Calculated properties

| formula | space group | system | functional | remark | result |
|---|---|---|---|---|---|
| Sr2Mg2ZnAu3Ga4 | Cm | - | PBEsol | - | density of electronic states g(E) within roughly 0.4 eV on either side of the Fermi level 0.363 states/eV per atom; formation energy referenced to the P-3m1 phases of SrMgZn2Ga2 and SrMgAu2Ga2 0.672 meV/atom |
| (101)-oriented YSc4Pd5 surface | P4/mmm | 6.5 Å thin film | r2SCAN | - | average nearest-neighbor distance 2.692 Å; film thickness (nucleus to nucleus) 5.335 Å; minimum distance between any two atoms 2.596 Å |
| V5Cr3 | P4/mmm | - | PBEsol | without LO-TO splitting | highest-frequency Γ mode without LO–TO splitting 322 1/cm |
| Ca2Ni3CuSi2 | P3m1 | Si(Cu)^{×} defect, 32 atoms/cell | PBEsol | - | density of electronic states g(E) within roughly 0.4 eV on either side of the Fermi level 0.494 states/eV per atom |
| Rh3Ni | Pmmm | Rh(Ni)^{×} defect, 32-atom supercell, Rh-rich conditions | MACE-MPA-0 (machine-learned potential) | doubtful: the cells may differ in a second way, such as a distortion that only some of them made, so their differences needn't come from the stated change | ΔE_f 0.1 eV |
| Ta5Mo4Fe | P4/mmm | neutral Ta vacancy (site 1 of 3), 40-atom cell | r2SCAN | doubtful | net spin magnetic moment per cell 2.726 μB |
| Hf2CSb | P63/mmc | neutral C vacancy, 32-atom cell | rev-vdW-DF2 | - | density of electronic states g(E) within roughly 0.4 eV on either side of the Fermi level 0.489 states/eV per atom |
| LiBi | P4/mmm | (110) surface, 21.3 Å film | optB86b-vdW | - | workfunction 3.9 eV |
| Y3PdAl3Si2 | - | (10-10)-oriented film, thickness ≈ 12 Å, indices referred to the ordered cell, Lu substituted for the outermost Y | HSE06 | - | workfunction 3.2 eV |
| YFeGe2 | R-3m | - | r2SCAN | not the ground state | density of electronic states g(E) within roughly 0.4 eV on either side of the Fermi level 0.516 states/eV per atom; degree of spin polarisation around E_F -44.10 %; maximum atom-resolved spin moment 2.265 μB |
| ErH3O3 | P63/m | - | optPBE-vdW | not the ground state | maximum atom-resolved spin moment 2.880 μB |
| SnGe12Si3 | Pm | V(Si)^{×} defect (site 3 of 3), 32-atom supercell, elemental reference states | optB88-vdW | - | ΔE_f 0.9 eV |
| rhombohedral CdSnO3 | - | Sb(Cd) defect, on 1 of 8 sublattice sites | r2SCAN | - | a 5.496 Å; c 15.26 Å; doped-site bond distance d_avg, averaged over the 6 nearest neighbours 2.371 Å; per-atom volume change ΔV/V_0 2.320 % |
| AuCu2AlS4 | I-42m | Cd(Al) defect, on 1 of 4 sublattice sites | HSE06 | - | density of electronic states g(E) within roughly 0.4 eV on either side of the Fermi level 0.494 states/eV per atom |
| Heusler CeCu₂In | - | neutral copper-on-cerium antisite, supercell size: 32 atoms | r2SCAN | doubtful | net spin magnetic moment per cell 5.96 μB |
| Hf2Ti2Al3 | Cmmm | Al(Ti)^{×} defect, 28-atom supercell, elemental reference states | PET-OMat-S (machine-learned potential) | - | ΔE_f 0.4 eV |
| (010)-oriented Zr2AlSi2 surface | C2/c | 5.2 Å thin film | r2SCAN | - | average nearest-neighbor distance 2.543 Å; film thickness (nucleus to nucleus) 3.907 Å; minimum distance between any two atoms 2.385 Å |
| (10-10)-oriented LaVN2 surface | P3121 | 6.4 Å thin film | HSE06 | doubtful | workfunction 3.0 eV |
| La9ScSn2 | P4/mmm | V(La)^{×} defect (site 4 of 4), 24 atoms/cell | mBEEF | - | density of electronic states g(E) within roughly 0.4 eV on either side of the Fermi level 1.293 states/eV per atom |
| Ta2Nb2Mn | I4/mmm | Ti(Ta) defect, on 1 of 10 sublattice sites | r2SCAN+SOC | doubtful: it includes the strain energy of another functional's geometry | substitution energy E_sub 0.1 eV |
| Sc2V2GeSi | P4mm | - | PBEsol | doubtful: the cell is unstable against strain in DFT | elastic stiffness constant C11 129.3 GPa; elastic stiffness constant C12 155.2 GPa; elastic stiffness constant C13 79.70 GPa; elastic stiffness constant C33 232.7 GPa; elastic stiffness constant C44 78.23 GPa |
| Nb2CP MAX phase | - | V(P)^{×} defect, 32-atom supercell, elemental reference states | r2SCAN | - | ΔE_f 2.6 eV |
| Cd4ZnSe5 | R3m | (11-20) surface, 4.2 Å film | r2SCAN | - | specific surface energy 0.3 J/m2 |
| YPS | Pnma | - | HSE06 | - | calculated widest band gap in the vicinity of the Fermi level 0.925 eV; calculated energy gap between occupied and unoccupied states 0.925 eV |